Calculated properties

When a Pt-on-Ag substitution in tetragonal AgHg2AlTe4 [I-42m] (1 of 4 replaced) is calculated with mBEEF (remark: doubtful: it includes the strain energy of another functional's geometry), the substitution energy E_sub is 1.0 eV.
When Ag substituting for Fe (site 2 of 6) in MnFe9CoPt [P4mm] (1 in 18) is calculated with PBEsol, the substitution energy E_sub is 1.7 eV.
We ran PBEsol on Rb substituting for Sr in SrAl4O7 [C2/c] (1 in 4) and found that its substitution energy E_sub is 5.3 eV.
When a La-on-Ca substitution (next to 4 Ca and 12 Pd) in trigonal ordered Ba0.25Ca0.75Pd2 [P3m1] (1 of 9 replaced) is calculated with PBEsol, the substitution energy E_sub is -0.4 eV.
When Bi substituting for Te (site 4 of 8) in Mg3Cd5Te8 [Pm] (1 in 16) is calculated with LDA (remark: doubtful: it includes the strain energy of another functional's geometry), the substitution energy E_sub is 2.2 eV.
We ran LDA on a Cl-on-Se substitution in tetragonal Cd4AsSe2I [I-42m] (1 of 8 replaced) (remark: doubtful: it includes the strain energy of another functional's geometry) and found that its substitution energy E_sub is 0.3 eV.
When an O-on-N substitution (site 2 of 8) in monoclinic Zn3In2Ge3N8 [Pm] (1 of 16 replaced) is calculated with vdW-DF2 (remark: doubtful: it includes the strain energy of another functional's geometry), the substitution energy E_sub is -1.7 eV.
We ran BEEF-vdW on a Sn-on-Se substitution in 2H-TaSe2 [P6_3/mmc] (1 of 16 replaced) and found that its substitution energy E_sub is 2.2 eV.